DFT results

At the r2SCAN+U+rVV10 level, Ca2FeO3Br (P4/nmm, No. 129) shows an E_form of -2.55 eV per atom.